Calculations on the elementary step CHNH2* + * → CHNH* + H* on Ru(10-11) with rev-vdW-DF2 (remark: not checked against measurements) yield a ΔE_rxn (species adsorbed separately) of -0.77 eV.

Calculations on the reaction C7H18NO2Si* + H* → C3H9N + C4H10O2Si* at a full inhibitor layer of (3-aminopropyl)triethoxysilane (bound by APTES + H* → SiC7H18NO2* + C2H6O; 1.4 per nm²) on amorphous SiO2 with 4.1×10¹⁴ OH/cm² (1.45 nm² supercell) with HSE06-D3(BJ)//r2SCAN+rVV10 (remark: r2SCAN+rVV10 missed its lab check on layers' densities and losses; one patch of a glass that a learned potential made; the slab has a lower form) yield a reaction energy before product desorption of 0.66 eV, a reaction energy including product desorption of 1.16 eV and a product desorption energy of 0.50 eV.

With RPBE//r2SCAN+rVV10, we obtain for the reaction CH3* → CH2* + H* (decomposition of an adsorbed fragment; the group's H moves to a surface N atom that is three or more bonds from its site, and its C atom bonds to a surface Ga atom that is two bonds from its site) at two bonded surface atoms (Ga-CH3 and N-H) on otherwise clean GaN(10-10) (1.32 nm² cell) (remark: not checked against measurements) a net energy change on reaction, ΔE of 0.18 eV.

With rev-vdW-DF2//r2SCAN+rVV10, we obtain for the reaction MoCl5 → MoCl5* (between the inhibitors) at a full inhibitor layer of pivalic acid (bound by tBuCOOH → C5H9O* + O* + ½ H2; 2.6 per nm²) on clean Mo(110) (1.54 nm² supercell) (remark: not checked against measurements; other bonds change too) an E(adsorbed products) − E(separated reactants) of -1.34 eV.

Calculations on the reaction [S]* + HfCp2Me2 → Me* + [S]Hf(C5H5)2Me* (HfCp2Me2 = bis(cyclopentadienyl)dimethylhafnium) at a full inhibitor layer of butanethiol (bound by BuSH → C4H9* + S* + ½ H2; 2.7 per nm²) on bare W(110) (1.48 nm² cell) with optB88-vdW//r2SCAN+rVV10 (remark: not checked against measurements) yield an E(adsorbed products) − E(separated reactants) of 0.37 eV.

With optB88-vdW//rev-vdW-DF2, we obtain for scission of chemisorbed COOH into adsorbed CO and adsorbed OH on CsCl-type RuSi(110) with Ru/Si termination (remark: not checked against measurements) a ΔE_rxn (species adsorbed separately) of -1.04 eV.

Calculations on the reaction C3H7* → H* + C3H6(g) (β-hydride elimination; the group's β H atom goes to the Si atom that bore the alkyl) at the two atoms of one dimer (Si-C3H7 and Si-H) on clean Si(001)-(2×1) apart from the reaction site (2.36 nm² surface cell) with r2SCAN+rVV10 (remark: not checked against measurements) yield an energy of reaction to the separated products of 1.64 eV.

With optB88-vdW//rev-vdW-DF2, we obtain for F* + H2* → H* + HF* on Rh(111) (remark: not checked against measurements) a ΔE_rxn (species adsorbed separately) of -0.33 eV.

Calculations on the reaction BuPO3H2 → O2P(OH)Bu* + H* (by O-H scission, with the H going to the surface's N; BuPO3H2 = butylphosphonic acid) on bare cubic TaN(100), distorted (1.54 nm² supercell) with RPBE//r2SCAN+rVV10 (remark: not checked against measurements; a structure isn't fully relaxed; its electronic state is in doubt; the ideal slab's distortion is peculiar to this cell) yield an E(adsorbed products) − E(separated reactants) of -1.90 eV.

Calculations on the reaction MoO2(NH2)Br2* + H* → MoO2(NH2)Br* + HBr* on Mo/N-terminated β-Mo2N(001) with RPBE//rev-vdW-DF2 (remark: this method puts whole depositions too far uphill) yield a ΔE_rxn (species adsorbed separately) of 0.92 eV.

With r2SCAN+rVV10//rev-vdW-DF2, we obtain for acac(ads) + CH3OH(ads) → Hacac(ads) + CH3O(ads) on Ir(111) (Hacac: acetylacetone (enol), acac: acetylacetonate) (remark: not checked against measurements) a ΔE_rxn (species adsorbed separately) of 0.21 eV.

With RPBE//rev-vdW-DF2, we obtain for the splitting of surface-bound AlH3(N(CH3)3) into surface-bound AlH3 and N(CH3)3 fragments on the Al-terminated (100) face of RuAl (remark: this method puts whole depositions too far uphill) a ΔE_rxn (species adsorbed separately) of 0.17 eV.